DFT results

r2SCAN meta-GGA gives PtSn7W8O32 (100) (C2) a surface energy of 0.45 J/m².

r2SCAN meta-GGA predicts that V12MnGe3 (Pmmm) has an energy of formation of -0.31 eV per atom.